* Sb deposited on BeTe(001): r2SCAN with HSE06 band edges (remark: this method failed a lab check: a barrier's change between two contacts on one III–V crystal; this method failed a lab check: a barrier's change between two nitrides or other such compounds on Si or Ge) electron barrier 1.96 eV, hole barrier 0.452 eV
* Fm-3m Ag(111) on P63/mmc InGaO3(0001): r2SCAN+rVV10 with HSE06 band edges (remark: this method failed a lab check: a barrier's change between two metals on one substrate) electron barrier -0.560 eV, hole barrier 3.86 eV
* Fm-3m Pd(110) on C2/m MgV2O6(001): r2SCAN+rVV10 with HSE06 band edges (remark: this method failed a lab check: a barrier's change between two metals on one substrate) electron barrier 1.02 eV, hole barrier 2.96 eV
* K(110) deposited on MgO2H2(0001): r2SCAN+rVV10 with HSE06 band edges (remark: this method failed a lab check: a barrier's change between two metals on one substrate) electron barrier 1.45 eV, hole barrier 5.10 eV
* RuAl(110)/YF3(010) (β-YF3 structure): r2SCAN+rVV10 with HSE06 band edges electron barrier 3.64 eV
* LaPd3(110) deposited on BaTe2(101): r2SCAN+rVV10 with HSE06 band edges (remark: this method failed a lab check: a barrier's change between two metals on one substrate) electron barrier 0.867 eV, hole barrier 0.213 eV
* V(110) deposited on LaSb5O12(10-14): r2SCAN+rVV10 with HSE06 band edges (remark: this method failed a lab check: a barrier's change between two metals on one substrate) electron barrier 1.07 eV, hole barrier 3.63 eV
* TiRu(100) deposited on t-ZrO2(001), fit 4: r2SCAN+rVV10 with HSE06 band edges (remark: this method failed a lab check: a barrier's change between two metals on one substrate) electron barrier 1.22 eV, hole barrier 4.47 eV